First-principles data

At the DFT-r2SCAN level, Br substituting for S (site 1 of 3) in LiBa2GaS4 (P21/m) (1 in 16) shows a net spin moment of the cell of 1 μB and a largest spin moment on one atom of 0.225 μB.